Calculated properties

Compound; Symmetry; Case; Method; Result
Sn3Si5; Cmm2, No. 35; ε_[100] = -1%, uniaxial; LDA; "energy relative to the unstrained cell 0.902 meV/atom; uniaxial stress, positive in tension -1.189 GPa"
otavite (CdCO3); -; biaxially strained by -0.75% in the (10-10) plane; PET-OMAD-S (machine-learned potential); "energy relative to the unstrained cell 0.549 meV/atom; mean in-plane stress, positive in tension -1.006 GPa"
low cristobalite (SiO2); -; strained +2.25% in shear between [110] and [001]; PBE; "energy relative to the unstrained cell 1.458 meV/atom; shear stress 1.504 GPa"
Bi2Te2Se; R-3m, No. 166; biaxially strained by -2% in the (0001) plane; PET-OMat-S+D3(BJ) (machine-learned potential); "energy relative to the unstrained cell 3.970 meV/atom; mean in-plane stress, positive in tension -0.993 GPa"
MnBi2Se2Te2; R3m, No. 160; biaxially strained by +2% in the (0001) plane; MACE-MPA-0+D3(BJ) (machine-learned potential); "energy relative to the unstrained cell 4.668 meV/atom; mean in-plane stress, positive in tension 1.320 GPa"
InGaO3; R3c, No. 161; strained +3.6% in shear between [1-100] and [11-20]; PET-OMAD-S (machine-learned potential); "energy relative to the unstrained cell 3.623 meV/atom; shear stress 2.889 GPa"
CdZnSeTe; Pmm2; +2% biaxial strain in the (001) plane; Stillinger-Weber (force field); "energy relative to the unstrained cell 5.082 meV/atom; mean in-plane stress, positive in tension 1.428 GPa"
TaNb3Co8; R3m, No. 160; (0001) biaxial strain, ε∥ = +2%, ε⊥ = 0; PET-OMat-S (machine-learned potential); "energy relative to the unstrained cell 14.31 meV/atom; mean in-plane stress, positive in tension 8.809 GPa"